Computed values

We ran DFT-LDA on a neutral missing chlorine atom in TlCdCsCl<sub>6</sub> (P312) (27-atom cell, from the pure elements) and found that its defect formation enthalpy ΔH<sub>f</sub> is 1.9 eV.
When an aluminum substitutional on silicon in ZrHf<sub>2</sub>SiC<sub>4</sub> (P3m1) (1 in 4) is calculated with HSE06 hybrid DFT, the computed width of the largest electronic gap close to E<sub>F</sub> is 1.375 eV, the computed energy gap between occupied and unoccupied states is 0.153 eV, the net magnetic moment of the simulation cell (spin only) is 1 Bohr magnetons and the max. atomic spin moment m<sub>s</sub> is 0.200 Bohr magnetons.
We ran DFT (PBEsol) on VCsI<sub>3</sub> (10-10) (P6<sub>3</sub>/mmc) (20.7 Å film) (remark: not the ground state) and found that its max. atomic spin moment m<sub>s</sub> is 2.699 Bohr magnetons.
We ran PET-OMat-S (machine-learned potential) on Fe<sub>4</sub>Nb<sub>2</sub>Zr<sub>2</sub>As<sub>3</sub>P (Pm) and found that its K<sub>0</sub> is 190 GPa.
When MgCa<sub>5</sub>S<sub>6</sub> (010) (C2/m) (11.8 Å film) is calculated with HSE06 hybrid DFT, the computed direct gap E<sub>g</sub>,dir is 3.373 eV.
When Tl<sub>2</sub>SrBaI<sub>6</sub> (R3) is calculated with PET-OMat-S (machine-learned potential), the Hill shear modulus is 3.53 GPa, the Hill-averaged Young's modulus is 9.71 GPa, the C11 is 17.98 GPa, the C12 is 11.76 GPa, the C13 is 10.66 GPa and the C33 is 14.68 GPa.
When AgAuHf (P4/mmm) is calculated with MACE-MPA-0 (machine-learned potential) (remark: without LO-TO splitting), the highest Γ-point phonon frequency is 159 cm⁻¹.
When rhombohedral FrICl2 (R-3m) is calculated with DFT (PBEsol), the atomic volume is 35 Å³/atom.
We ran HSE06 hybrid DFT on CaH4O2Cl2 (C2/m) and found that its median of the energy distribution of optical transitions is 11.74 eV.
We ran HISS on AlGa<sub>4</sub>Rh (I4/mcm) and found that its C33 is 230.7 GPa, its C44 is 17.64 GPa and its VRH Poisson's ratio is 0.348.
When a neutral missing bismuth atom (site 1 of 2) in Bi<sub>2</sub>KSbO<sub>6</sub> (R3) (40-atom cell, from the pure elements) is calculated with r2SCAN+D3(BJ), the defect formation enthalpy ΔH<sub>f</sub> is 5.0 eV.
When a neutral F interstitial in ZnSnO3 (R32) (40-atom cell) is calculated with PBEsol+U, the net magnetic moment of the simulation cell (spin only) is 0.991 Bohr magnetons and the max. atomic spin moment m<sub>s</sub> is 0.097 Bohr magnetons.
When SbH<sub>4</sub>I (P4/nmm) is calculated with r2SCAN+D3(BJ), the C33 is 25.48 GPa, the C44 is 12.44 GPa and the VRH Poisson's ratio is 0.280.
When cubic antiperovskite Na<sub>3</sub>SeH is calculated with r2SCAN meta-GGA, the polycrystalline P-wave velocity is 4.758 km s⁻¹, the polycrystalline shear wave velocity is 2.959 km s⁻¹ and the Debye characteristic temperature from elastic data is 369.1 K.
We ran DFT (PBEsol) on Ru<sub>2</sub>GdB<sub>2</sub> (001) (Fddd) (4.9 Å film) and found that its computed bandgap energy is 0.0 eV.
We ran DFT (PBEsol) on Pd substituting for Ag in chalcopyrite AgGaS2 (I-42d) (12.5% Pd) and found that its net magnetic moment of the simulation cell (spin only) is 0.992 Bohr magnetons and its max. atomic spin moment m<sub>s</sub> is 0.442 Bohr magnetons.
When Sn<sub>5</sub>AuP<sub>4</sub> (100) (I4/mmm) (5.9 Å film) is calculated with HSE06 hybrid DFT, the computed bandgap energy is 0.0 eV.
We ran r2SCAN meta-GGA on a bismuth substitutional on tellurium in Cu<sub>2</sub>BeSiTe<sub>4</sub> (I-42m) (1 in 16) (remark: doubtful) and found that its substitution energy is 1.2 eV.
We ran HSE06 hybrid DFT on a boron substitutional on carbon in TaHfCN (P3m1) (1 in 9) and found that its substitution energy is 0.9 eV.
When Cu4SnPb7 (P-43m) is calculated with PET-OMat-S (machine-learned potential), the formation energy is 0.1 eV/atom.
We ran DSH on Cu substituting for In in wolframite-type InVO4 (P2/c) (1 in 4) and found that its computed width of the largest electronic gap close to E<sub>F</sub> is 2.387 eV, its computed energy gap between occupied and unoccupied states is 2.387 eV, its net magnetic moment of the simulation cell (spin only) is 2 Bohr magnetons and its max. atomic spin moment m<sub>s</sub> is 1.268 Bohr magnetons.
When HgCd<sub>4</sub>S<sub>2</sub>Se<sub>3</sub> (11-20) (R3m) (6.4 Å film) is calculated with HSE06 hybrid DFT, the E<sub>vac</sub> − E<sub>CBM</sub> is 3.9 eV.
When a neutral Mg-on-Al antisite in MgGa2Al2 (I4/mmm) (45-atom cell) is calculated with r2SCAN meta-GGA (remark: doubtful), the D(E) averaged from about 0.4 eV below to about 0.4 eV above E<sub>F</sub> is 0.253 states/eV per atom.
We ran rVV10 on a vanadium substitutional on tantalum (site 4 of 4) in MoTa<sub>4</sub>S<sub>10</sub> (R3m) (8.33% V) and found that its max. atomic spin moment m<sub>s</sub> is 1.177 Bohr magnetons.